Compound	System	Theory	Remark	ΔE$_{B}$(Zn 1s, initial state) with respect to the pristine-film Zn average [eV]	Change in the atom's initial-state Zn 1s binding energy on introducing the defect [eV]
amorphous InGaZnO4 (cooled at 3 K/ps)	Zn atom (bonded to 5 O; 3.68 Å from the defect) at interstitial H (charge +1; as a hydroxyl; nearest metals In at 2.6 Å, Zn at 2.6 Å, In at 2.6 Å, Ga at 2.7 Å and Zn at 2.9 Å)	r²SCAN	not checked against measurements; a learned potential made the glass; includes a lasting rearrangement of the glass; without the cell's charged background, about 0.2 eV higher per unit of positive charge; with the core hole its sign may differ	-0.24	0.03